{"compound": "Ga2Al2As3Sb", "space_group": "Cm", "system": "neutral Sb vacancy (V_Sb) (site 1 of 2), 48-atom simulation cell, with respect to the elemental phases", "method": "DFT (LDA)", "remark": "doubtful: it includes the strain energy of another functional's geometry", "formation energy E_f [eV]": 2.5}
{"compound": "InGa2Te3", "system": "neutral Te vacancy (V_Te) (site 6 of 6) in a sheet, 36-atom simulation cell, with respect to the elemental phases", "method": "SevenNet-0+D3(BJ) (machine-learned potential)", "formation energy E_f [eV]": 1.0}
{"compound": "Rb2MgCdF6", "space_group": "Fm-3m", "system": "neutral Rb vacancy (V_Rb), 30-atom simulation cell, with respect to the elemental phases", "method": "DFT-HSE06", "remark": "doubtful: it includes the strain energy of another functional's geometry", "formation energy E_f [eV]": 7.5}
{"compound": "CuCoNiS4", "space_group": "Imma", "system": "neutral S vacancy (V_S) (next to 2 Co, 1 Cu and 1 Ni), 28-atom simulation cell, with respect to the elemental phases", "method": "DFT-r2SCAN", "formation energy E_f [eV]": 1.9}
{"compound": "Zr7C3N4", "space_group": "Cm", "system": "neutral C vacancy (V_C) (site 1 of 3), 42-atom simulation cell, with respect to the elemental phases", "method": "DFT-HSE06", "remark": "doubtful: it includes the strain energy of another functional's geometry", "formation energy E_f [eV]": 1.6}
{"compound": "Sr3VN3", "space_group": "Cmcm", "system": "neutral N self-interstitial (N_i), 28-atom simulation cell, with respect to the elemental phases", "method": "DFT-r2SCAN", "formation energy E_f [eV]": -0.7}
{"compound": "In4Ga4S3Se5", "space_group": "P3m1", "system": "neutral Se vacancy (site 1 of 5), 48-atom cell, from the pure elements", "method": "HSE06+D3(BJ)", "remark": "doubtful: it includes the strain energy of another functional's geometry", "formation energy E_f [eV]": 2.2}
{"compound": "Ba2Zr3O8", "space_group": "C2/m", "system": "neutral Li interstitial, 26-atom cell, from the pure elements", "method": "DFT-r2SCAN", "formation energy E_f [eV]": 1.1}
{"compound": "Pd3Ni3Ge2Si", "space_group": "P31m", "system": "neutral Ge-on-Ni antisite defect (Ge_Ni), 27-atom simulation cell, with respect to the elemental phases", "method": "r2SCAN+rVV10", "formation energy E_f [eV]": 2.7}
{"compound": "W2Se3Te", "space_group": "P-6m2", "system": "neutral Se self-interstitial (Se_i), 48-atom simulation cell, with respect to the elemental phases", "method": "DFT-HSE06", "remark": "doubtful: it includes the strain energy of another functional's geometry", "formation energy E_f [eV]": 1.7}
{"compound": "CsK2ScP2O8", "space_group": "P-3m1", "system": "neutral Cs-on-K antisite, 28-atom cell, from the pure elements", "method": "DFT-r2SCAN", "formation energy E_f [eV]": 0.6}
{"compound": "InGaWO6", "space_group": "P-42_1m", "system": "neutral O vacancy (V_O) (next to 2 In and 1 W), 36-atom simulation cell, with respect to the elemental phases", "method": "DFT-HSE06", "remark": "doubtful: it includes the strain energy of another functional's geometry", "formation energy E_f [eV]": 3.8}
{"compound": "PbSnSe2", "space_group": "P-1", "system": "neutral Pb-on-Sn antisite defect (Pb_Sn) (site 1 of 2), 24-atom simulation cell, with respect to the elemental phases", "method": "PET-OMAD-S (machine-learned potential)", "formation energy E_f [eV]": -0.2}
{"compound": "NbW5Mo2", "space_group": "I4/mmm", "system": "neutral Mo-on-Nb antisite defect (Mo_Nb), 32-atom simulation cell, with respect to the elemental phases", "method": "r2SCAN+SOC", "remark": "doubtful: it includes the strain energy of another functional's geometry", "formation energy E_f [eV]": 0.2}
{"compound": "CuInHfSe4", "space_group": "Imma", "system": "neutral Se vacancy (next to 1 Cu, 1 Hf and 2 In), 28-atom cell, from the pure elements", "method": "DFT (LDA)", "remark": "doubtful: it includes the strain energy of another functional's geometry", "formation energy E_f [eV]": 2.6}
{"compound": "CaY3Zr2N6", "space_group": "C2/m", "system": "neutral N vacancy (V_N) (next to 2 Ca, 3 Y and 1 Zr), 36-atom simulation cell, with respect to the elemental phases", "method": "DFT-PBEsol", "formation energy E_f [eV]": 3.4}
{"compound": "Ti2V2CrC5", "space_group": "R3m", "system": "neutral C vacancy (Vac_C) (next to 3 Cr and 3 Ti), 40-atom simulation cell, with respect to the elemental phases", "method": "MACE-MPA-0 (machine-learned potential)", "formation energy E_f [eV]": -0.5}
{"compound": "BaSi", "space_group": "Pnma", "system": "neutral Ba vacancy, 32-atom cell, Si-rich", "method": "DFT-HSE06", "remark": "doubtful: it includes the strain energy of another functional's geometry", "formation energy E_f [eV]": 1.2}
{"compound": "LiTlCl4", "space_group": "C2/m", "system": "neutral Li self-interstitial (Li_i), 36-atom simulation cell, with respect to the elemental phases", "method": "DFT (LDA)", "remark": "doubtful: it includes the strain energy of another functional's geometry", "formation energy E_f [eV]": -2.6}
{"compound": "TiMo3Te8", "space_group": "Pmm2", "system": "neutral Mo vacancy (V_Mo) (site 2 of 3), 24-atom simulation cell, with respect to the elemental phases", "method": "DFT (LDA)", "remark": "doubtful: it includes the strain energy of another functional's geometry", "formation energy E_f [eV]": 3.1}
{"compound": "CsCl-type UAs", "system": "neutral U vacancy (V_U), supercell size: 32 atoms, chemical potential limit: As-rich", "method": "DFT-PBEsol", "formation energy E_f [eV]": -0.4}
{"compound": "Ir2AuZn3", "space_group": "Cmmm", "system": "neutral Ir vacancy (V_Ir), 24-atom simulation cell, with respect to the elemental phases", "method": "DFT-r2SCAN", "formation energy E_f [eV]": 0.6}
{"compound": "GaAl6P4As3", "space_group": "R3m", "system": "neutral Al-on-As antisite defect (Al_As) (site 1 of 3), 42-atom simulation cell, with respect to the elemental phases", "method": "DFT (LDA)", "remark": "doubtful: it includes the strain energy of another functional's geometry", "formation energy E_f [eV]": 3.6}
{"compound": "ZrSe2Br2", "space_group": "C2/m", "system": "neutral Se self-interstitial (Se_i), 30-atom simulation cell, with respect to the elemental phases", "method": "r2SCAN+D3(BJ)", "formation energy E_f [eV]": 1.1}
{"compound": "Y3In4", "space_group": "R-3", "system": "neutral Y vacancy (V_Y), supercell size: 28 atoms, chemical potential limit: Y-rich", "method": "DFT-PBEsol", "formation energy E_f [eV]": 1.4}
{"compound": "CrPd6Sn", "space_group": "P4/mmm", "system": "neutral Pd-on-Cr antisite, 32-atom cell, from the pure elements", "method": "mBEEF", "remark": "doubtful: it includes the strain energy of another functional's geometry", "formation energy E_f [eV]": 0.6}
{"compound": "Cr3GaTiSe8", "space_group": "R3m", "system": "neutral Ti-on-Cr antisite, 26-atom cell, from the pure elements", "method": "DFT-PBEsol", "formation energy E_f [eV]": -1.8}
{"compound": "Ca2IrB", "space_group": "R3m", "system": "neutral Ir vacancy (V_Ir), 28-atom simulation cell, with respect to the elemental phases", "method": "vdW-DF", "remark": "doubtful: it includes the strain energy of another functional's geometry", "formation energy E_f [eV]": 2.7}
{"compound": "MgSnIn4Se8", "space_group": "R3m", "system": "neutral In vacancy (V_In) (6-fold site), 28-atom simulation cell, with respect to the elemental phases", "method": "TM", "remark": "doubtful: it includes the strain energy of another functional's geometry", "formation energy E_f [eV]": 1.4}
{"compound": "Mn4CuAl5", "space_group": "P4/mmm", "system": "neutral Mn vacancy (V_Mn) (site 2 of 2), 40-atom simulation cell, with respect to the elemental phases", "method": "DFT-r2SCAN", "formation energy E_f [eV]": 1.3}
{"compound": "TiMo2SiC4", "space_group": "P3m1", "system": "neutral C vacancy (next to 1 Mo and 3 Ti), 32-atom cell, from the pure elements", "method": "DFT-PBEsol", "remark": "doubtful: the cell, or its vacuum, may be too small for this result", "formation energy E_f [eV]": 0.9}
{"compound": "MgCo6GaC2", "space_group": "Fm-3m", "system": "neutral Mg vacancy (V_Mg), 40-atom simulation cell, with respect to the elemental phases", "method": "DFT-r2SCAN", "formation energy E_f [eV]": 2.8}